Relaxed structures from a DFT study of the aqueous cleavage of the Ge-O bond of Ge(GeH3)2(OH)-OGeH3 (a cluster model of germanium's native oxide) by OH⁻; 3 further explicit waters

They can include metastable forms and fragments. Learned potentials proposed many of the starting structures.

The reactants' complex (4 Ge, 17 H and 6 O atoms, charge -1, singlet), relaxed in B3LYP-D4 in a continuum of water:
27
pbc="F F F"
O -0.846 0.463 1.47
Ge 0.498 0.668 0.363
Ge 0.478 2.89 -0.682
Ge 2.612 -0.069 1.369
O 0.17 -0.532 -1.024
Ge 1.228 -0.778 -2.483
O -2.485 -0.137 -1.794
O -0.441 -2.974 0.184
O -3.15 1.212 0.568
O -0.901 -1.813 2.69
H -1.545 -0.312 -1.561
H 1.8 3.185 -1.42
H 0.278 3.981 0.392
H -0.678 2.994 -1.7
H 2.88 0.702 2.68
H 3.805 0.175 0.421
H 2.556 -1.576 1.698
H 1.485 0.598 -3.121
H 2.538 -1.433 -2.011
H 0.414 -1.703 -3.4
H -2.825 0.34 -1.003
H -0.598 -2.669 1.107
H -0.233 -2.139 -0.293
H -2.249 0.923 0.954
H -3.815 0.749 1.099
H -0.117 -1.851 3.258
H -0.86 -0.895 2.239

The products' complex (4 Ge, 17 H and 6 O atoms, charge -1, singlet), relaxed in B3LYP-D4 in a continuum of water:
27
pbc="F F F"
O 0.694 -0.427 0.98
Ge -0.975 0.08 1.485
Ge -2.615 -1.167 0.16
Ge -1.043 -0.054 3.918
O 0.883 -0.14 -1.574
Ge 0.538 -1.547 -2.599
O -1.106 1.853 1.074
O 2.77 1.403 1.197
O -0.731 1.887 -1.662
O 3.147 1.12 -1.587
H 0.771 -0.376 -0.042
H -4.038 -0.868 0.674
H -2.532 -0.771 -1.327
H -2.356 -2.682 0.287
H 0.104 0.779 4.524
H -2.39 0.484 4.436
H -0.889 -1.522 4.357
H -0.58 -1.203 -3.615
H 0.074 -2.735 -1.721
H 1.816 -1.957 -3.373
H -1.026 1.959 0.093
H 3.006 1.378 0.243
H 2.01 0.775 1.246
H -1.548 1.591 -2.088
H -0.118 1.072 -1.671
H 3.852 0.485 -1.779
H 2.283 0.583 -1.637

An intermediate (4 Ge, 17 H and 6 O atoms, charge -1, singlet), relaxed in B3LYP-D4 in a continuum of water:
27
pbc="F F F"
O 0.757 1.655 1.079
Ge 0.667 -0.197 0.9
Ge 2.656 -1.406 0.136
Ge -1.443 -1.293 1.487
O 0.021 0.191 -0.99
Ge 0.925 1.293 -2.089
O 1.364 -0.372 2.751
O -0.476 -2.212 -2.07
O -1.745 2.809 0.867
O -2.517 0.998 -1.154
H 1.162 1.842 1.94
H 2.649 -2.835 0.726
H 2.744 -1.535 -1.399
H 3.95 -0.718 0.63
H -2.374 -1.614 0.298
H -2.231 -0.409 2.482
H -1.139 -2.626 2.21
H 0.263 2.686 -2.055
H 2.394 1.38 -1.631
H 0.838 0.693 -3.508
H 0.711 -0.079 3.406
H -1.256 -2.516 -1.584
H -0.283 -1.314 -1.678
H -2.138 2.228 0.18
H -0.838 2.437 0.98
H -3.078 0.282 -0.82
H -1.584 0.636 -1.096
